First-principles data

r2SCAN meta-GGA predicts that the (11-2) surface of Tc4N (C2/m) has a specific surface energy of 2.00 J/m^2.
r2SCAN+rVV10 predicts that P63/mmc Zr2InN(0001) on Pnma SrSnO3(010), fit 2 (remark: this method failed a lab check: work of separation) has a W_sep of 4.14 J/m^2.